Computed values

compound; space group; system; theory; remark; average DOS within approximately ±0.4 eV of the Fermi level [states/eV per atom]
Sc8ZrN6; R-3, rhombohedral; substitutional O on the N site (O_N), 16.7% O; DFT (PBEsol); doubtful: the average over energy may be far from the value at the Fermi level itself, and can even change the other way; 0.403
Y4Ir7Ge6; Im-3m, cubic; -; BLYP; -; 0.411
MgAuSb; I-4m2, tetragonal; substitutional Sn on the Sb site (Sn_Sb), under -2% of biaxial strain in the (001) plane, 25% Sn; LDA+SOC; -; 0.188
Zr2PdAl3; P63/mmc, hexagonal; substitutional Li on the Pd site (Li_Pd), 1 in 6; HISS; -; 0.626
AuCu5Sn3Bi3; P3m1; neutral Au interstitial, 36-atom cell; OFR2; -; 0.383
Y3InN2; P63/mmc, hexagonal; -; hybrid DFT (HSE06); -; 0.282
Hf2TaSSe5; P3m1, trigonal; neutral vacant Se site (Va_Se) (site 5 of 5), 36-atom cell; optB88-vdW; -; 0.386
Ca5Pb3; P63/mcm; Ag substituting for Pb, 1 in 12; hybrid DFT (HSE06); -; 0.370